Calculated properties

## Zr4BN3 (space group Pm-3m, #221)
the RPA on the bulk modulus (on r²SCAN's orbitals) results
B0 (RPA): 235 GPa

## AsTe5 (space group P-3m1)
the RPA on the bulk modulus (on r²SCAN's orbitals) results
B0 (RPA): 55.6 GPa

## Ta2SeS2 (space group P21/m, #11)
the RPA on the bulk modulus (on r²SCAN's orbitals) results
B0 (RPA): 97.7 GPa

## Ba2ZnF6 (space group I4/mmm)
the RPA on the bulk modulus (on r²SCAN's orbitals) results
B0 (RPA): 64.9 GPa

## zinc-blende CdS
the RPA on the bulk modulus (on r²SCAN's orbitals) results
B0 (RPA): 66 GPa
observed: CdS (P63mc): bulk modulus = 62 GPa

## Hf3InN (space group Pm-3m)
the RPA on the bulk modulus (on r²SCAN's orbitals) results
B0 (RPA): 156 GPa

## InRbTe2 (space group I4/mcm, #140)
the RPA on the bulk modulus (on r²SCAN's orbitals) results
B0 (RPA): 20 GPa

## ZnSrGe2 (space group Cmcm, #63)
the RPA on the bulk modulus (on r²SCAN's orbitals) results
B0 (RPA): 57.8 GPa

## AlZn2Zr2 (space group Cmmm, #65)
the RPA on the bulk modulus (on r²SCAN's orbitals) results
B0 (RPA): 109.8 GPa

## CdAg2SiTe3Se (space group Cm, #8)
the RPA on the bulk modulus (on r²SCAN's orbitals) results
B0 (RPA): 45.9 GPa

## elpasolite Rb2NaYF6 (space group Fm-3m)
the RPA on the bulk modulus (on r²SCAN's orbitals) results
B0 (RPA): 41 GPa

## W2Zr (space group Fd-3m, #227)
the RPA on the bulk modulus (on r²SCAN's orbitals) results
B0 (RPA): 226 GPa